YBr3, neutral missing Y atom in a sheet, 32-site supercell by LDA → ionization potential 7.0 eV
KPF6 (R-3), (11-20) face, slab thickness = 11.0 Å by r2SCAN+D3(BJ)-ATM → ionization potential 9.7 eV